DFT results

## bilayer with GaSe on top of BiOI
HSE06 with r²SCAN's spin-orbit shift results
theoretical Eg(bottom layer): 2.015 eV
theoretical Eg(top layer): 2.983 eV

## orthorhombic YAlO3(100) on face-centered cubic Au(110)
r²SCAN+rVV10 results
remark: this method missed its lab check
out-of-plane static εr of the film: 15.9

## largely disordered Cd on amorphous HfO2 with 2 O/nm² between them
r²SCAN results
remark: a learned potential made the glass; this method failed its lab check
effective work function: 4.580 eV

## P-6m2 MoC(11-20) on Pbcn CaNb2O6(100)
r²SCAN+rVV10 with HSE06 band edges results
remark: this method failed a lab check: a barrier's change between two metals on one substrate
electron barrier height: 1.22 eV
hole barrier height: 4.06 eV